DFT results

| compound | space group | case | theory | remark | result |
|---|---|---|---|---|---|
| Ba2IrO4 | I4/mmm | +1% biaxial strain in the (110) plane | GGA-PBEsol | - | atomic volume 15 A^3/atom |
| CsLi2VO4 | I-42m | - | BLYP | - | computed minimum vertical band gap 3.522 eV |
| Cs2KRbS2 | P-4m2 | - | r²SCAN | - | conduction-band effective mass 0.37 m_0 |
| Sc2Cu2GeSn | P3m1 | - | WC | - | average DOS within approximately ±0.2 eV of the Fermi level 0.201 states/eV per atom |
| Ta2Au | P4/nmm | - | vdW-DF-cx | - | computed band gap Eg 0.0 eV |
| CaNi2P2 | I4/mmm | - | PET-OMAD-S (machine-learned potential) | - | atomic volume 14 A^3/atom |
| MgY2Ag | P4/mmm | - | HSE | - | bulk modulus K 52 GPa |
| ZrAgZn2 | Fm-3m | - | LDA | without LO-TO splitting | highest optical phonon frequency at Γ 220 cm-1 |
| NbWSnP | Imm2 | - | PET-OMat-S (machine-learned potential) | - | min. optical phonon freq. at Γ (imag. as negative) 122.3 cm-1 |
| MoSTe | F-43m | - | r²SCAN | - | average DOS within approximately ±0.4 eV of the Fermi level 0.662 states/eV per atom |
| CuSc2O | R3m | -3% biaxial strain in the (0001) plane | r²SCAN | - | perpendicular strain ε⊥ along the (0001) normal 2.225 % |
| SnGeSi2O8 | P2/m | - | SOGGA | - | mh* (harmonic average over directions) 1.291 m_0 |
| PdAuIn2 | P-3m1 | +1.5% biaxial strain in the (0001) plane | r²SCAN | - | perpendicular strain ε⊥ along the (0001) normal -1.045 % |
| MgHgZn2S4 | P-4m2 | - | GGA-PBEsol | - | atomic volume 21 A^3/atom |
| TaIrGe | F-43m | -1% biaxial strain in the (110) plane | GGA-PBEsol | - | static εr 26 |
| TiAu2Cu | P4mm | - | GGA-PBEsol | without LO-TO splitting | highest optical phonon frequency at Γ 225 cm-1 |